First-principles data

crystal & space group & case & theory & remark & result \\
\hline
Mo3N2 & R-3m & - & r2SCAN & without LO-TO splitting & highest phonon wavenumber at q = 0 (without LO–TO splitting) 582 cm^-1 \\
BPSi$_2$ & I$\bar{4}$2d & at 4 GPa & PBEsol & - & lowest Γ-point phonon frequency excluding acoustic modes (imaginary reported as negative) 189.5 cm^-1 \\
α-elemental boron & R$\bar{3}$m & -1.5% uniaxial strain along [11-20] & PET-OMAD-S (machine-learned potential) & - & strain energy E$_s$ 2.240 meV per atom; stress along the uniaxial loading direction (positive for tension) -6.746 GPa \\
niobia & C2/m & +3% uniaxial strain along [001] & r2SCAN+D3(BJ) & - & strain energy E$_s$ 0.434 meV per atom; stress along the uniaxial loading direction (positive for tension) 0.271 GPa \\
MoS$_6$W & P4cc & - & HSE06+D3 & - & volume per atom 24.0 Å³/atom \\
CaCu$_2$Ge$_2$Sc & P$\bar{3}$m1 & - & LDA & - & volume per atom 17.2 Å³/atom \\
Ca2TeH2 & I4/mmm & - & LDA & - & computed E$_g$^dir 1.611 eV \\
MoSi2-type Ti2Pd & I4/mmm & - & r2SCAN+SOC & - & enthalpy of formation -0.47 eV/atom \\